{"compound": "cubic Laves phase lanthanum dialuminide", "space_group": "Fd-3m", "system": "In dopant on an Al site, sublattice concentration 1/16", "method": "r²SCAN", "cell parameter a [Å]": 8.170, "average bond length at the dopant site (6 nearest neighbors) [Å]": 2.950, "ΔV_atom/V_atom [%]": 1.421}
{"compound": "Pt6Ni5Si", "space_group": "C2/m", "method": "r²SCAN", "remark": "doubtful: the run may have ended in a false, metastable or unconverged electronic or spin state", "density of states within about 0.4 eV of the Fermi energy [states/eV per atom]": 0.920, "spin polarization P close to the Fermi level [%]": -59.38, "maximum local spin moment [μ_B]": 0.930}